With r2SCAN+rVV10, we obtain for the Mg monomer at an A step (square microfacet) on Ru(0001) (remark: this method missed its lab check on barriers; the program warned about an electronic state; the slab's magnetism may be an artefact) an upper-terrace surface diffusion activation energy, hop mechanism of 0.066 eV and an E_hop for descent over the step (from the upper edge) of 0.288 eV.